[DFT-PBEsol] barium monosilicide, (100)-cut slab, roughly 7 Å in thickness, outermost Ba sites occupied by La: electron work function = 3.49 eV
[DFT-PBEsol] Cu2NI (C2), (100) surface, 7.0 Å film (remark: doubtful): electron work function = 5.42 eV